GGA-PBEsol gives the (11-20) surface of GaAl2BP4 [P3m1] (9.2 Å film) a theoretical minimum vertical band gap of 1.082 eV.
HSE03 predicts that Sn4SSe7 [Cm] has a theoretical minimum vertical band gap of 1.294 eV.
r2SCAN+rVV10 gives a (11-20) slab of rhombohedral InSbSnS [R3m, rhombohedral] (t_film = 9.5 Å) a theoretical minimum vertical band gap of 0.959 eV.
HISS gives the (010) surface of Sn6SSe5 [C2/m] (12.6 Å film) a theoretical minimum vertical band gap of 1.265 eV.